With DFT-PBEsol, we obtain for PrLiIn5 [P4/mmm] a cell volume per atom of 23.7 Å^3/atom.
Calculations on Pd4Ni3La2 [No. 69] with HSE12s yield a cell volume per atom of 17.0 Å^3/atom.